DFT results

boron nitride (BN) in Fmm2, orthorhombic, atomically thin sheet, 3L by rev-vdW-DF2 -> cleavage energy 0.37 J m-2
EuRh2As2 in I4/mmm, tetragonal by PBEsol -> net magnetic moment μ 1.40 μB per atom
ordered Cd0.5Zn0.5S in P3m1, trigonal by PBE -> a 4.008 Å, cell length c 13.26 Å
ordered NiGe0.5Si0.5 in P21/m, monoclinic by MACE-MPA-0 (machine-learned potential) (remark: without LO-TO splitting) -> highest-frequency Γ mode without LO–TO splitting 355 cm⁻¹
LuIn2GaO6 in R3, neutral In-on-Ga antisite, 40-atom cell, from the pure elements by r2SCAN -> formation energy 0.61 eV
HgTe in I-4m2, (100) surface, 14.7 Å film by PBEsol -> average DOS within approximately ±0.2 eV of the Fermi level 0.363 states/eV per atom
TaMo2 in Cmcm, orthorhombic by EAM (force field) -> G_Hill 100.5 GPa, isotropic Young's modulus in the Voigt–Reuss–Hill (VRH) scheme 264.1 GPa
SnCuO2 in P4mm, tetragonal, atomically thin sheet, 3L by optB86b-vdW+U (remark: doubtful: the k-mesh, or the interpolation on it, may be too coarse) -> average DOS within approximately ±0.2 eV of the Fermi level 0.448 states/eV per atom
MgAs2O6 in P42/mnm, (100) surface, 6.7 Å film by PBEsol -> nearest-neighbor distance averaged over all atoms 1.804 Å, separation of the film's two opposite outermost atomic planes 6.623 Å, shortest interatomic distance d_min 1.683 Å
GaAs, (10-10) film, about 10 Å thick, with P for the outermost As by PBE -> E_vac − E_VBM 5.18 eV
ZnCdV2O7 in C2, monoclinic by PBE (remark: doubtful: it includes the strain energy of another functional's geometry) -> formation enthalpy -1.93 eV atom⁻¹
ordered TaSe1.25S0.75, atomically thin sheet by HSEsol -> theoretical VBM–CBM gap 0.00 eV
rhombohedral bismuth iodide, atomically thin sheet, 3L by PBE+D3(BJ) -> electron affinity (EA) 3.94 eV
HfTiNbN3 in C2, monoclinic, substitutional P on the N site (site 2 of 3), site fraction 1/15 by PBEsol -> average DOS within approximately ±0.4 eV of the Fermi level 0.387 states/eV per atom
ordered Si0.5Sn0.25Ge0.25 in P31m, trigonal by PET-MAD-S 1.6 (machine-learned potential) -> average volume per atom 24.2 Å3/atom
In2AlGaS6 in R3 by PET-MAD-S 1.6+D3(BJ) (machine-learned potential) -> G_Hill 32.97 GPa, isotropic Young's modulus in the Voigt–Reuss–Hill (VRH) scheme 88.43 GPa, highest phonon frequency at q = 0 for the cell used in the calculation 377.7 cm⁻¹, mixing enthalpy with respect to R32 InGaS3 and R32 InAlS3 -0.095 meV atom⁻¹, Poisson's ratio νH in the Hill approximation 0.341, longitudinal acoustic velocity (polycrystalline average) 5.584 km/s